Simulation summary

According to HSE06 on r²SCAN geometries, one impact of a neutral 50 eV Ar atom on Si(100)-(2×1), with one Cl on each dimer atom (incident at 75° from the normal, on a line that passes 1.52 Å from Cl 1.9 Å above the top and 0.90 Å from Cl 1.9 Å above the top, slab at 0 K, at the moment of the greatest force on the projectile) (remark: not checked against measurements; one trajectory, not a mean) has a potential energy relative to the slab at rest and the projectile at infinity of 5.98 eV.

At the PBEsol on r²SCAN geometries level, one impact of a neutral 15 eV He atom on bare W(100) (incident along the normal, on a line that passes 1.65 Å from W at the top and 1.80 Å from W at the top, slab at 0 K, at the moment of the greatest force on the projectile) (remark: not checked against measurements; one trajectory, not a mean) shows a potential energy relative to the slab at rest and the projectile at infinity of 13.59 eV.

According to RPBE on r²SCAN geometries, one impact of a neutral 6.8 eV Xe atom on clean (111) surface of platinum (incident at 30° from the normal, on a line that passes 0.53 Å from Pt at the top and 0.58 Å from Pt 2.3 Å below the top, slab at 0 K, at the moment of the greatest force on the projectile) (remark: not checked against measurements; one trajectory, not a mean) has a potential energy relative to the slab at rest and the projectile at infinity of 5.20 eV.

According to r²SCAN, one impact of a neutral 35 eV Ar atom on fluorinated m-HfO<sub>2</sub>(-111) slab with F coverage of 18.3 nm⁻² (incident along the normal, on a line that passes 1.14 Å from F 1.0 Å above the top and 1.30 Å from Hf 0.5 Å below the top, slab at 0 K, at the moment of the greatest force on the projectile) (remark: not checked against measurements; one trajectory, not a mean) has a potential energy relative to the slab at rest and the projectile at infinity of 7.29 eV.